Computed values

| Formula | Symmetry | Case | Method | Result |
|---|---|---|---|---|
| InB4NAs4 | R3m | +2.4% biaxial strain in the (10-10) plane | r²SCAN | energy relative to the unstrained cell 16.03 meV/atom; mean in-plane stress, positive in tension 7.190 GPa |
| orthorhombic CuIr₃ | Cmmm, orthorhombic | uniaxially strained by +1.2% along [100] | PET-OMat-S (machine-learned potential) | energy relative to the unstrained cell 1.789 meV/atom; uniaxial stress, positive in tension 3.287 GPa |
| orthorhombic SrO₂ (strontium peroxide) | Immm, orthorhombic | uniaxially strained by +2% along [100] | MACE-MPA-0+D3(BJ) (machine-learned potential) | energy relative to the unstrained cell 1.772 meV/atom; uniaxial stress, positive in tension 1.840 GPa |
| β-cristobalite-type germanium dioxide | I-42d, tetragonal | uniaxial [001] strain of +2.4%, laterally clamped | PET-MAD-S 1.6+D3(BJ) (machine-learned potential) | energy relative to the unstrained cell 1.623 meV/atom; uniaxial stress, positive in tension 1.407 GPa |
| WMoS4 | P-6m2 | -3% uniaxial strain along [11-20] | r2SCAN+D3(BJ) | energy relative to the unstrained cell 12.86 meV/atom; uniaxial stress, positive in tension -7.785 GPa |
| Y2H2SeS3 | Pm | +0.75% uniaxial strain along [010] | optB88-vdW | energy relative to the unstrained cell 0.275 meV/atom; uniaxial stress, positive in tension 0.538 GPa |
| InGa3P2Sb2 | Pm | -1.5% uniaxial strain along [100] | SevenNet-l3i5 (machine-learned potential) | energy relative to the unstrained cell 1.368 meV/atom; uniaxial stress, positive in tension -1.120 GPa |
| rhombohedral ScAlN₂ | R-3m, rhombohedral | uniaxially strained by -1.6% along [11-20] | GGA-PBEsol | energy relative to the unstrained cell 3.379 meV/atom; uniaxial stress, positive in tension -6.879 GPa |